Computed values

1. Al1 Tc2 (space group I4/mmm, tetragonal), neutral interstitial H atom, Al-rich environment, 27 atoms per supercell: r2SCAN (remark: doubtful: it includes the strain energy of another functional's geometry) E_form 0.75 eV
2. ordered Cd₀.₂₅Zn₀.₇₅S₀.₈₇₅Se₀.₁₂₅ (space group P3m1, trigonal), neutral Cd vacancy (next to 3 S and 1 Se), vs. pure elements, 48 atoms/cell: PBEsol E_form 3.08 eV
3. ordered Hf₀.₂₅Ti₀.₇₅N (space group R3̄m, rhombohedral), neutral Ti vacancy (site 2 of 2), vs. pure elements, 32 atoms/cell: LAK (remark: doubtful: it includes the strain energy of another functional's geometry) E_form 2.12 eV
4. W2SeTe3 (space group P3m1), neutral W interstitial, 24-atom cell, from the pure elements: LDA (remark: doubtful: it includes the strain energy of another functional's geometry) E_form 3.66 eV
5. Nb5C2N3 (space group Cm), neutral C interstitial, 30-atom cell, from the pure elements: PET-OMat-S (machine-learned potential) E_form 2.95 eV
6. Pt1 S8 Zr3 (space group R3̄m, rhombohedral), neutral interstitial O atom, vs. pure elements, 24 atoms/cell: PBE E_form 2.44 eV
7. ordered Ti₂In₀.₅Al₀.₅C (space group P6̄m2, hexagonal), neutral Ti-on-In antisite, biaxially strained by -1.5% in the (0001) plane, supercell of 32 atoms, pure-element chemical potentials: PET-OMAD-S (machine-learned potential) E_form 0.74 eV
8. As1 Au1 Ca1 (space group P6₃/mmc, hexagonal), neutral Au vacancy, vs. pure elements, 24 atoms/cell: MACE-MPA-0 (machine-learned potential) E_form 0.46 eV